formula  case  functional  remark  vibrational frequency of He in the fixed host (lowest of three modes) [cm⁻¹]  vibrational frequency of He in the fixed host (middle of three modes) [cm⁻¹]  vibrational frequency of He in the fixed host (highest of three modes) [cm⁻¹]
one helium atom introduced into the amorphous W2N structure  in one cell, at the most stable site, with nearby atoms N 2.17, N 2.31, N 2.31, N 2.42, W 2.69, W 2.87, W 2.93, W 2.96, W 3.02, W 3.05, W 3.06, W 3.11 Å away  DFT-r2SCAN  a learned potential made the glass  302  403  609